Simulation summary

Within HSE06 ΔSCF on r²SCAN+rVV10 geometries, a C atom (in C4H10OSi; bonded to 2 H and 2 C) of the adsorbed product of the step O-H* + O-Si(nPr)(OMe)2* → (O)2Si(nPr)(OMe)* + MeOH (earlier: Si(nPr)(OMe)3 binds at O-H and loses OMe as MeOH) on amorphous SiO2 with 4.1 OH per nm² (coverage 0.69 per nm²) (remark: its lab check passed, but had no case like this; one small patch, and a learned potential made the glass; the surface is metastable, as it has a lower form; the product may have lower forms) is found to have a BE(C 1s) relative to E$_{vac}$ of the surface prior to adsorption (single-line experimental calibration) of 290.87 eV.